{"compound": "bare Cu(111) surface versus a methylated amorphous SiO2 surface used to model SiOCH, with 2.8 Si-CH3 and 1.4 OH per nm²", "system": "initial uptake of RuO4 after the inhibitor (dimethylamino)trimethylsilane (100 Pa; a layer with a one-molecule gap in each cell wherever it stays, which leaves SiOCH with none), precursor at 10 Pa", "method": "transition-state theory on r2SCAN+rVV10 (no better than guessing on published processes)", "remark": "this method missed its lab check on sticking probabilities; first steps on ideal surfaces, not a film's selectivity; one patch of a glass that a learned potential made; the slab may have a lower form; this approach missed its lab check on selectivity; uptake on Cu(111) may be too high; uptake on SiOCH may be too low", "log10 of the uptake rate on Cu(111) over that on SiOCH (150 °C)": 13.2, "log10 of the uptake rate on Cu(111) over that on SiOCH (250 °C)": 11.5, "log10 of the uptake rate on Cu(111) over that on SiOCH (350 °C)": 10.2}